We ran LDA on tetragonal ordered In0.75Ga0.25Te(100) surface [I-42m] (film 12.4 angstroms in thickness) and found that its E_vac − E_CBM is 4.79 eV.
When hexagonal AgCl(10-10) surface [P63mc] (film 10.9 angstroms in thickness) is calculated with RPBE+D3, the E_vac − E_CBM is 4.71 eV. Experiment gives AgCl (Fm-3m) an electron affinity of 3 eV.
When a sheet of BiSb5Te9 [Cm] (2 layers) is calculated with r2SCAN+D3(BJ), the E_vac − E_CBM is 4.26 eV.
When a (110) slab of thortveitite (O7Sc2Si2) (film 10.1 angstroms in thickness) is calculated with LDA, the E_vac − E_CBM is 3.39 eV.